[PET-OMAD-S (machine-learned potential)] hexagonal titanium gallium silicide (Ti2GaSi) (space group #194): V/N = 16.5 Å³ per atom
[DFT (PBEsol)] cubic O4 Si1 Ti1 (space group #216) (remark: without LO-TO splitting): ω_max(Γ) = 1071 1/cm